{"compound": "perovskite CaTiO3 with 7 Ti replaced by Sn in a supercell of 8 formula units", "system": "1 SQS cell, stress = 0", "method": "DFT-PBEsol", "remark": "not checked against measurements", "total energy relative to the perovskite end members (0.125 CaTiO3 + 0.875 CaSnO3) [meV per formula unit]": 22.5}
{"compound": "amorphous SiO2 with a surface OH density of 4.1 nm⁻²", "system": "C atom (in a molecule with no bond to the surface; bonded to 2 H and 2 C; C-C 1.48 to 1.52 Å) of intact adsorbed butanal, θ = 0.69 nm⁻²", "method": "HSE06 ΔSCF on r2SCAN+rVV10 geometries", "remark": "its lab check passed, but had no case like this; one small patch, and a learned potential made the glass; the surface is metastable, as it has a lower form; at best metastable, as a reacted form is lower", "carbon 1s ionisation energy referred to the adsorbate-free surface's vacuum level after calibration against a single measured line [eV]": 290.91}
{"compound": "surface-bound SiH3 on the Si-terminated (112) plane of tetragonal-phase MoSi2", "system": "slab cell with a surface area of 1.24 nm²", "method": "rev-vdW-DF2", "φ (coverage 0.8 nm⁻²) [eV]": 4.63, "adsorbate Bader charge, averaged over the adlayer, at 0.8 adsorbates/nm² [e]": 0.05, "φ (coverage 2.4 nm⁻²) [eV]": 4.75, "adsorbate Bader charge, averaged over the adlayer, at 2.4 adsorbates/nm² [e]": 0.05, "φ (coverage 3.2 nm⁻²) [eV]": 4.81, "adsorbate Bader charge, averaged over the adlayer, at 3.2 adsorbates/nm² [e]": 0.06}
{"compound": "rupture of the Si–O bond of Si(OH)F2-OSiH3 (a molecular model of SiO2) by H2PO4⁻-assisted water attack in aqueous medium", "system": "explicit solvation by 3 further H2O, 1 mol dm⁻³ etchant, by an associative mechanism", "method": "ωB97M-V/SMD//B3LYP-D4", "remark": "this method missed its lab check", "electronic complexation energy (reactant complex minus separated reactants) [kJ/mol]": -50.3, "electronic energy of the Si–O bond-forming first transition state with respect to the separated reactants [kJ/mol]": -36.6, "electronic energy change from the separated reactants to the first intermediate (adduct) [kJ/mol]": -45.0, "second-step (H transfer) transition-state electronic energy relative to the reactants at infinite separation [kJ/mol]": -39.1, "electronic energy ΔE of intermediate 2 (adduct) referenced to the free reactants [kJ/mol]": -56.2, "electronic energy of TS3 (H transfer) relative to the separated reactants [kJ/mol]": -25.0}
{"compound": "gaseous AlCl2(NSi2H6)", "system": "name: dichloro(disilylamido)aluminium", "method": "binary-encounter-Bethe (BEB) theory on Hartree-Fock orbitals with an ωB97M-V threshold", "remark": "not checked against measurements", "total electron-impact ionization cross section at 12 eV [Å²]": 0.250, "total electron-impact ionization cross section at 15 eV [Å²]": 1.87, "total electron-impact ionization cross section at 20 eV [Å²]": 6.40, "total electron-impact ionization cross section at 30 eV [Å²]": 12.6, "total electron-impact ionization cross section at 50 eV [Å²]": 17.2, "total electron-impact ionization cross section at 70 eV [Å²]": 17.9}
{"compound": "gas-phase ion-pair formation e⁻ + ScH(vinyl)2 → ScH(vinyl)⁺ + C2H3⁻ + e⁻", "method": "B2GP-PLYP-D3(BJ)//ωB97X-D3(BJ)", "remark": "not checked against measurements", "minimum energy thermochemically required for the reaction at 0 K [eV]": 9.10}
{"compound": "CH3CNCH3* → CH3NCCH2* + H* on the Al-terminated RuAl(100) surface", "method": "RPBE//rev-vdW-DF2", "remark": "not checked against measurements", "reaction energy with each species adsorbed separately [eV]": 0.36}
{"compound": "one Al adatom on Al(111) with substitutional In at x = 0.25 in the first atomic layer", "method": "r2SCAN+rVV10", "remark": "the added element's arrangement is assumed", "d_TS(ad–Al), shortest, lowest-barrier hop [angstrom]": 2.57, "height h at the TS of the most favorable hop, above the top atom of the clean surface [angstrom]": 0.93, "abs(m_s) of the adatom from Hirshfeld partitioning, saddle point of the lowest-barrier hop [Bohr magnetons]": 0.00}
{"compound": "6.25 cat.% Al-doped tetragonal (P42/nmc) HfO2 with charge-compensating vacancies on 1.56% of the oxygen sites and the dopants filling consecutive cation planes perpendicular to the c axis of the polar phase", "system": "unstrained Hf30Al2O63 supercell", "method": "HSE06 on r2SCAN+rVV10 geometries", "remark": "not checked against measurements; the tetragonal cell is distorted, and is tetragonal only on average", "highest occupied level relative to that of the polar Pca2_1 phase, aligned at the anions [eV]": -0.03, "ΔE_CBM vs polar Pca21 phase (anion alignment) [eV]": 0.08}
{"compound": "the gas-phase ion-pair formation e⁻ + SnCl3(O2CH) → SnCl2(O2CH)⁺ + Cl⁻ + e⁻", "method": "r2SCAN-D4//ωB97X-D3(BJ)", "remark": "not checked against measurements", "minimum energy thermochemically required for the reaction at 0 K [eV]": 7.89}
{"compound": "gaseous ZnMe2(OMe2)", "system": "name: (dimethyl ether)dimethylzinc", "method": "ωB97M-V//ωB97X-D3(BJ)", "remark": "not checked against measurements", "vertical IE [eV]": 8.85, "ionization energy (adiabatic) [eV]": 7.96}
{"compound": "wurtzite AlN with 25% Zn and 12.5% Ta on the cation sublattice", "system": "fully relaxed Al30Zn12Ta6N48 supercell, one special quasi-random structure", "method": "DFT-PBEsol", "remark": "the same calculation in HSE06 missed its lab check", "theoretical E_g (counting any defect levels) [eV]": 1.19}
{"compound": "the gas-phase reaction Cr(Me-amd)3 → Cr(Me-amd)2 + Me-amd", "system": "Me-amd: N,N'-dimethylacetamidinato", "method": "a collision-limit estimate on r2SCAN-D4//PBE0-D3(BJ)", "remark": "not checked against measurements", "log₁₀ of the upper-bound high-pressure-limit rate coefficient in s⁻¹ at 200 °C": -13.2, "log₁₀ of the upper-bound high-pressure-limit rate coefficient in s⁻¹ at 300 °C": -7.5, "log₁₀ of the upper-bound high-pressure-limit rate coefficient in s⁻¹ at 400 °C": -3.4}
{"compound": "SiHI* dissociation to SiI* + H* at the (321) surface of molybdenum", "method": "r2SCAN+rVV10//rev-vdW-DF2", "remark": "not checked against measurements", "reaction energy with each species adsorbed separately [eV]": -0.50}
{"compound": "bare TiN(100)", "system": "reaction HfCp(OMe)3 → C8H13HfO3* + H* (by C-H scission, with the H going to the surface's N; HfCp(OMe)3 = (cyclopentadienyl)trimethoxohafnium), 1.16 nm² cell", "method": "r2SCAN+rVV10", "remark": "crowded by its periodic images", "q_B(reacting Ti, TS) from Bader charge analysis [e]": 1.79, "q_B(reacting N, TS) from Bader charge analysis [e]": -1.75, "q_B(reacting C, TS) from Bader charge analysis [e]": -0.56, "q_B(reacting H, TS) from Bader charge analysis [e]": 0.36}
{"compound": "orthorhombic Pca2₁ HfO2", "system": "lattice-matched to the polar phase's (101) plane under -3% biaxial strain, in its own preferred orientation by energy", "method": "HSE06 on r2SCAN+rVV10 geometries", "remark": "not checked against measurements", "theoretical E_g [eV]": 6.13}
{"compound": "amorphous In-Ga oxide (In:Ga = 3:1)", "system": "In atom (bonded to 6 O; 2.89 Å from the defect) at interstitial H (charge +1; as a hydroxyl; nearest metals In at 2.5 Å, In at 2.6 Å, In at 2.8 Å, In at 2.9 Å and In at 2.9 Å)", "method": "HSE06 on r2SCAN geometries", "remark": "such values missed their lab check, which had only other elements; a learned potential made the glass; the sign means little, as η is near 1", "QCC C_Q for In-115 [MHz]": -197}
{"compound": "free-standing (101) slab of tetragonal (P42/nmc) ZrO2 with 5 cation layers", "system": "-3% biaxially strained bare slab, indexed to a 3.6 × 3.6 × 5.2 Å cell", "method": "r2SCAN+rVV10", "remark": "not checked against measurements", "specific surface energy (mean of both faces, relative to the equally strained crystal) [J/m2]": 1.33, "relative energy (unstrained monoclinic P21/c bulk taken as zero) [meV per cation]": 436.3, "energy of the corresponding bulk at the same strain with respect to unstrained monoclinic (P21/c) bulk [meV per cation]": 82.2, "magnitude of the vacuum-level offset between the two faces [eV]": 0.01}
{"compound": "antipolar Pbca phase of ZrO2 with Gd substituted on 6.25% of the cation sites and 1.56% of the O sites vacant for charge compensation", "system": "lattice-matched to the polar phase's (001) plane under -3% biaxial strain, own minimum-energy orientation, cation disorder from a single Zr30Gd2O63 SQS", "method": "HSE06 on r2SCAN+rVV10 geometries", "remark": "not checked against measurements", "energy relative to the polar orthorhombic Pca2_1 film [meV per formula unit]": -67.2}
{"compound": "otherwise H-terminated Si0.5Ge0.5(001)-(2×1)", "system": "band of the rock of SiH3 bonded to Si (mixed with the motion of the slab's own bonds; 4 modes per cell) at the reacting site after the step Si2H6(g) → SiH3* + SiH3* (at the two atoms of one dimer (bare Si and bare Si)), 2.5 nm² per periodic cell", "method": "r2SCAN+rVV10", "remark": "the product may have lower forms", "lowest harmonic frequency in the band [1/cm]": 511, "harmonic wavenumber of the highest mode in the band [1/cm]": 530}
{"compound": "a single Ru adatom on Ru(0001) under 3% of biaxial compression", "method": "r2SCAN+rVV10", "remark": "functionals disagree on its spin", "d_TS(ad–Ru), shortest, lowest-barrier hop [angstrom]": 2.39, "height h at the TS of the most favorable hop, above the top atom of the clean surface [angstrom]": 1.98, "Bader charge at the saddle point of the lowest-barrier hop [e]": 0.10, "abs(m_s) of the adatom from Hirshfeld partitioning, saddle point of the lowest-barrier hop [Bohr magnetons]": 2.14}
{"compound": "Cu substituting for Al at the metastable form of the coincidence interface of RuAl(110) with O-terminated α-quartz SiO2(0001)", "system": "area per solute 1.26 nm², supercell with 10:6 surface cells, rotation angle 0°, in-plane strains in SiO2 of 1.1% and -1%", "method": "DFT-PBEsol", "remark": "not checked against measurements; an idealized interface, with no sites tried inside the SiO2; the partner has distorted; the clean interface may be only metastable; the interface was relaxed in a higher electronic state", "E_seg at the most stable segregation site, relative to a substitutional site in bulk RuAl (negative if bound) [eV]": -0.50}
{"compound": "molecule of O2 occupying an interstice of the amorphous In2O3 network", "system": "at a site beside a void where it rests at charge 0 as a triplet O2 molecule, with O bonded to In at 2.62 Å, In at 2.64 Å, and O bonded to no metal", "method": "DFT-r2SCAN", "remark": "a learned potential made the glass; not checked against measurements, and a related check on crystals missed; one site in one model", "(0/2-) thermodynamic transition level below the conduction band edge [eV]": 0.23, "(0/-) thermodynamic transition level below the conduction band edge [eV]": 0.28, "(-/2-) thermodynamic transition level below the conduction band edge [eV]": 0.18}
{"compound": "appearance of Cl⁺ from gaseous SiCl2(AsH3) under electron impact (co-products: SiCl(AsH3) + 2 e⁻)", "method": "r2SCAN-D4//ωB97X-D3(BJ)", "remark": "not checked against measurements", "minimum energy thermochemically required for the reaction at 0 K [eV]": 17.15}
{"compound": "intermetallic Hf2Hg", "space_group": "I4/mmm, no. 139", "system": "r²SCAN geometry", "method": "r2SCAN with spin–orbit coupling + Boltzmann transport with a constant mean free path", "remark": "the same calculation in r2SCAN missed its lab check; the lattice has imaginary phonons at 295 K in one or more functionals; the mean Hall coefficient's sign depends on the scattering that is assumed", "ordinary R_H (B ∥ a, B → 0, 295 K) [×10⁻¹⁰ m³/C]": 1.29, "ordinary Hall coefficient R_0 in the low-field limit (T = 295 K, H ∥ c, negative for electrons) [×10⁻¹⁰ m³/C]": 0.105, "ordinary ⟨R_H⟩ (295 K, B → 0, orientation average) [×10⁻¹⁰ m³/C]": 0.898}
{"compound": "aluminum monophosphide (AlP)", "space_group": "F-43m, no. 216", "system": "perfect screw dislocation, Burgers vector 1/2⟨110⟩, line along ⟨110⟩, core structure: shuffle set, in the middle of a six-membered ring, dipole array with cores 19 Å apart", "method": "DFT-r2SCAN", "remark": "the same calculation in HSE06 missed its lab check", "topmost filled level measured from the top of the bulk valence band, at a bulk gap of 1.92 eV [eV]": 0.26, "LUMO energy above the bulk valence-band edge, with a bulk bandgap of 1.92 eV [eV]": 1.81}
{"compound": "Pca2₁ ZrO2 with 6.25% Ga on cation sites, compensated by vacancies on 1.56% of O sites", "system": "no applied stress, one quasirandom Zr30Ga2O63 supercell, single-domain homogeneous reversal by way of the T phase (P4_2/nmc)", "method": "r2SCAN+rVV10", "remark": "not checked against measurements; the reversed state isn't stable", "barrier toward the tetragonal phase [meV per formula unit]": 9.7}
{"compound": "formation of the SH⁺ fragment ion via e⁻ + Ta(SH) → Ta + SH⁺ + 2e⁻ in the gas phase", "method": "ωB97M-V//ωB97X-D3(BJ)", "remark": "not checked against measurements; a ground state's spin is unsure; an atom's spin-orbit lowering may be too small", "minimum energy thermochemically required for the reaction at 0 K [eV]": 13.58}
{"compound": "bare W(110) surface relative to amorphous SiO2 with 4.1 OH nm⁻²", "system": "initial uptake of tetrakis(ethylmethylamido)hafnium with no inhibitor, precursor gas at 10 Pa", "method": "transition-state theory on r2SCAN+rVV10 (no better than guessing on published processes)", "remark": "this method missed its lab check on sticking probabilities; first steps on ideal surfaces, not a film's selectivity; one patch of a glass that a learned potential made; the slab has a lower form; this approach missed its lab check on selectivity; uptake on SiO2 may be too high; uptake on W(110) may be too high", "log10 of the ratio of the uptake rate on W(110) to that on SiO2 at 150 °C": 0.0, "log10 of the ratio of the uptake rate on W(110) to that on SiO2 at 250 °C": 0.0, "log10 of the ratio of the uptake rate on W(110) to that on SiO2 at 350 °C": 0.0}
{"compound": "Rh(211) with adsorbed SiH3SiH2", "method": "optB88-vdW//rev-vdW-DF2", "remark": "the same calculation in rev-vdW-DF2 missed its lab check; some starts fell apart, so it may be short-lived", "formation energy with SiH4(g) and H2(g) as reference states [eV]": -2.47}
{"compound": "gas-phase ligand exchange Nb((CH3)3CN)(N(CH3)2)3 + BH3 → NbH((CH3)3CN)(N(CH3)2)2 + BH2N(CH3)2", "method": "PBE0-D3(BJ)//ωB97X-D3(BJ)", "remark": "not checked against measurements", "molar reaction enthalpy Δ_rH at T = 298 K [kJ/mol]": -82.7}
{"compound": "CF2O* dissociation to CF2* + O* at the (110) surface of tungsten", "method": "harmonic transition-state theory on RPBE//rev-vdW-DF2", "200 °C forward rate constant, log10(k/s⁻¹)": 12.7, "300 °C forward rate constant, log10(k/s⁻¹)": 12.7, "400 °C forward rate constant, log10(k/s⁻¹)": 12.8, "log10 of the reverse rate constant in s⁻¹ at 300 °C, per site at unit coverages": 2.1, "log10 of the reactive sticking coefficient at 300 °C": -0.7}